crystal  symmetry  theory  remark  result
MnTiSe4  P-3m1  r2SCAN  the magnetic order is undecided  net magnetic moment μ 0.5 μB per atom
monoclinic Cu2 Se3 Si1  Cc, monoclinic  HSE06  -  theoretical minimum direct energy gap 1.40 eV
tetragonal Ac1 Al8 Fe4  I4/mmm, tetragonal  r2SCAN  -  cell volume per atom 16 Å³ per atom
orthorhombic Cu3 Ni1 O6  Cmmm, orthorhombic  Meep, on r²SCAN  -  WGP extinction ratio at 193 nm 7.1 dB; wire-grid polarizer transmittance at 193 nm 26 %